DFT results

| Crystal | System | Functional | Remark | log10 of the ratio of the uptake rate on Mo(110) to that on SiO₂ at 150 °C | log10 of the ratio of the uptake rate on Mo(110) to that on SiO₂ at 250 °C | log10 of the ratio of the uptake rate on Mo(110) to that on SiO₂ at 350 °C |
|---|---|---|---|---|---|---|
| bare Mo(110) surface relative to amorphous SiO₂ with 4.1 OH nm⁻² | initial uptake of trimethylgallium with no inhibitor, gas-phase precursor at a pressure of 10 Pa | transition-state theory on r2SCAN+rVV10 (no better than guessing on published processes) | this method missed its lab check on sticking probabilities; first steps on ideal surfaces, not a film's selectivity; one patch of a glass that a learned potential made; the slab has a lower form; this approach missed its lab check on selectivity; uptake on Mo(110) may be too high | 0.4 | 1.1 | 1.8 |